Crystal; System; Theory; Remark; Result
BPSG with an atomic ratio B:P:Si = 3:2:14 (modeled as Si₂₈B₆P₄O₇₅); reaction B-O + H2 → B-H + H-O of one molecule with one B-O bond, single representative site, bond length 1.35 Å, bond angle 149° at the leaving O, nearest neighbors 3 O for the attacked B and 1 B and 1 Si for the leaving O; PBE0-D3(BJ) on r2SCAN+rVV10 geometries; "not checked against measurements; the glass is a bond-switching model"; energy of the molecule beside the bond before it reacts (relative to the free gas and the empty glass) -0.11 eV
dissociation of adsorbed SiHF₂ into SiF₂* and H* on Si-terminated NbSi₂(101̄2); -; optB88-vdW//rev-vdW-DF2; the same calculation in rev-vdW-DF2 missed its lab check; activation barrier from the adsorbed reactant 0.29 eV
gas-phase reaction TaEt5 + HF → TaEt4F + C2H6; -; transition-state theory on PBE0-D3(BJ); "not checked against measurements; the reactants first form a complex; the barrier from the reactants' complex may be much higher"; "log10 of the rate per molecule in s⁻¹ under 100 Pa of the co-reactant (200 °C) 2.6; log10 of the rate per molecule in s⁻¹ under 100 Pa of the co-reactant (300 °C) 2.6; log10 of the rate per molecule in s⁻¹ under 100 Pa of the co-reactant (400 °C) 2.5"
Sc/Ta co-doped orthorhombic Pbcn HfO₂ with 12.5% Sc and 12.5% Ta on the cation sites; no applied stress, one SQS realization with cell contents Hf₂₄Sc₄Ta₄O₆₄; r2SCAN+rVV10; not checked against measurements; energy relative to the polar Pca21 phase 36.7 meV per formula unit
Si₀.₇₅Ge₀.₂₅(001) channel strained to Si with HfO₂/SiO₂ as gate dielectric; "Si atom (bonded to 1 O at 1.61 Å, 1 Si at 2.29 Å and 1 Ge at 2.31 Å; 0.0 Å from the defect's centre; 0.9 Å into the Si0.75Ge0.25 from the Si0.75Ge0.25/SiO2 interface at the channel's upper face) at a Si dangling bond (backed by one Ge, one O and one Si) (charge +1; 0.9 Å into the Si0.75Ge0.25 from the Si0.75Ge0.25/SiO2 interface at the channel's upper face) in a stack"; hybrid DFT (HSE06); "one small model of the interface; the alloy is an ordered stand-in"; intrinsic-atomic-orbital (IAO) charge of Si (ground state) 0.85 e
Al(111) slab, initially bare, with N surface coverage of 1.2 atoms per square nanometre; surface area of 0.83 nm² per cell; rev-vdW-DF2//r2SCAN+rVV10; "a rebuilt layer, which a real surface needn't reach; r2SCAN+rVV10 missed its lab check on level shifts"; "work function 4.13 eV; change in work function from the unmodified surface -0.11 eV"
gaseous CaCl2⁺; doublet, cation of: calcium dichloride; ωB97X-D3(BJ); -; "Hirshfeld charge on the Ca atom 1.15 e; Hirshfeld charge on each Cl atom -0.08 e; Hirshfeld spin population on the Ca atom 0.01; Hirshfeld spin population on each Cl atom 0.50"
amorphous ternary oxide containing indium and gallium in a mole ratio of 1 to 1; O atom (neighbours Ga at 1.88 Å (which has 4 O), In at 2.21 Å (6 O), In at 2.22 Å (6 O), In at 2.36 Å (6 O)), pristine structure from quench run 3; LAK ΔSCF on r2SCAN geometries; "not checked against measurements; a learned potential made the glass"; core-level O 1s binding-energy shift (relative to its element's mean in the defect-free film) 0.47 eV
neutral Si atom interacting with a neutral V atom in vacuum; pair energy minus the sum of the isolated-atom energies, lowest state found; scalar-relativistic LDA; not checked against measurements; "interaction energy (0.45 Å apart) 932.2 eV; interaction energy (0.5 Å apart) 691.2 eV; interaction energy (0.6 Å apart) 409.1 eV; interaction energy (0.7 Å apart) 261.4 eV; interaction energy (0.8 Å apart) 169.2 eV; interaction energy (0.9 Å apart) 104.4 eV"
amorphous SiO₂ with 4.1 OH/nm²; reaction O-H* + AlMe2(OiPr) → O-AlMe(OiPr)* + CH4 (first ligand exchange), A = 1.45 nm² per surface cell; r2SCAN+rVV10; "not checked against measurements; one patch of a glass that a learned potential made; the reference surface relaxed to a lower form"; "adsorption energy before reaction (negative if bound) -1.82 eV; reaction energy (from the separated reactants to the separated products) -3.20 eV; reaction energy (from the separated reactants to the adsorbed products, before desorption) -2.42 eV"
substrate-free HfO₂ film with a thickness of 8 cation layers, cut parallel to the (011) plane of the polar Pca21 crystal; polar axis along c, 5 H₂O adsorbed on each surface per 37 Å² cell; PBEsol on r2SCAN+rVV10 geometries; not checked against measurements; energy of the crystal that it was cut from relative to the bulk monoclinic (P21/c) phase 60.0 meV per cation
Si at the Σ13 (320)[001] symmetric tilt grain boundary in fcc Cu; one solute atom per 0.69 nm²; RPBE; only its sign in r2SCAN was checked against measurements; Rice-Wang change in the work of separation per solute atom (negative if embrittling) (solute left where the cleavage finds it) 0.12 eV
gas-phase reaction SnH3(NHtBu) → SnH2 + tBuNH2; -; r2SCAN-D4//PBE0-D3(BJ); not checked against measurements; reaction enthalpy at 298 K 75.0 kJ/mol
4H-SiC (P63mc) with Ge on 2.08% of the C sites (1.0×10²¹ cm⁻³); periodic array of neutral dopants, site beside 4 Si (quasi-cubic), at the undoped r2SCAN lattice, site symmetry 3m, no spin-orbit coupling; LAK on r2SCAN geometries; "not checked against measurements; another form is close in energy, and other methods may prefer it"; number of free carriers per dopant in the host's bands 0.00
gas-phase reaction MgCp(OMe) → MgCp + OMe; -; PBE0-D3(BJ); not checked against measurements; "bond dissociation enthalpy at 298 K 365.7 kJ/mol; reaction entropy at 298 K and 1 bar 151 J/(mol K)"
ZrO₂:Sr (Pca2₁, 3.12% cation-site substitution, 1.56% of O sites vacant for charge balance); +2% biaxially strained (111) film, disorder represented by a single Zr₃₁SrO₆₃ SQS, concerted polarization flip, polar and spacer layers exchanging roles; r2SCAN+rVV10; -; "volume per cation site (at the transition state) 34.70 Å³; theoretical band gap (at the transition state) 4.2 eV"